Compound, Space group, System, Theory, Remark, Result, experiment
K₂SeCl₂Br₄, #87, -, HSE06, -, calculated minimum direct energy gap 3.130 eV; harmonic mean of the directional hole effective masses 1.447 mₑ, -
Ta₂Se₈ICl, #1, -, HSE06+D3(BJ), "doubtful: the cells may differ in a second way, such as a distortion that only some of them made, so their differences needn't come from the stated change", calculated minimum direct energy gap 0.491 eV, -
Cs4Ca4AsPSb2, Aem2, -, PBE0, -, calculated minimum direct energy gap 3.009 eV, -
Sn₅SiN₈, #166, constrained to the Sn₅GeN₈ lattice, AK13, -, calculated minimum direct energy gap 0.738 eV, -
rhombohedral UCdO₄, -, biaxially strained by +3% in the (0001) plane, DD-RSH-CAM, -, calculated minimum direct energy gap 4.735 eV, -
RbNaZnS₂, #15, -, GGA-PBEsol, -, calculated minimum direct energy gap 2.316 eV, -
C₃₀H₂₀, #2, P = 1 GPa, HISS, -, calculated minimum direct energy gap 2.240 eV, -
Sn3HfSSe7, Cm, -, GW (G0W0@r2SCAN), -, calculated minimum direct energy gap 1.112 eV, -
MgZnSe₂, #160, -, GW (G0W0@PBEsol), -, calculated minimum direct energy gap 2.703 eV, -
C18H10S4, P-1, at 8 GPa, GW (G0W0@r2SCAN), -, calculated minimum direct energy gap 1.343 eV, -
Bi₁₂HfO₂₀, #197, "+3.6% (001) biaxial strain, out-of-plane dimension fixed", HSE06, -, calculated minimum direct energy gap 3.829 eV, -
C6H9FO4, P212121, -, GW (G0W0@r2SCAN), -, calculated minimum direct energy gap 8.011 eV, -
Cs₃K₂AuP₂, #166, -, mTASK, -, calculated minimum direct energy gap 2.521 eV, -
Sr₂ZnNSb, #11, -, N12-SX, -, calculated minimum direct energy gap 1.433 eV, -
ZnTe (zinc telluride), #160, -, M05, -, calculated minimum direct energy gap 2.972 eV, "ZnTe (zinc blende, F-43m): band gap = 2.25 eV"
C14H24Ge2, C2/m, at 4 GPa, HSE06+D3, -, calculated minimum direct energy gap 5.531 eV, -